Computed values

FeAsS [P21/c], wavelength: 850, thickness: 2000, diameter: 20, bias: 3, gap: HSE06, bands: semilocal by a photodiode's simulation (drift-diffusion, with HSE06's gap and AMSET on r²SCAN's bands) (remark: for evenly absorbed light, since the calculation absorbs none) => photodiode f_3dB 1.23 GHz, saturation photocurrent density 550.9 A/cm²
Ca3AlSb3 [Pnma, no. 62] by a photodiode's simulation (drift-diffusion, with HSE06's gap and AMSET on r²SCAN's bands) => photodiode f_3dB 3.03 GHz, efficiency-bandwidth product 3.03 GHz, saturation photocurrent density 167.3 A/cm², QE at 193 nm 100 %